First-principles data

PBEsol predicts that interstitial O hopping along the (101) twin boundary in C54-type TiSi₂ (in the a<b<c setting) (remark: not checked against measurements) has a segregation energy from the same defect in bulk TiSi2 (negative if bound) of -0.39 eV. PBEsol predicts that diffusion of the interstitial C along the coincidence interface of C54 TiSi2(001) with N-terminated wurtzite AlN(000-1) (4:9 surface cell match, 0.1° rotation, AlN strained by 2.5% and 1.9%, a < b < c setting) (remark: the same calculation in r2SCAN missed its lab check; an idealized interface) has a segregation energy from the same defect in bulk TiSi2 (negative if bound) of -2.16 eV.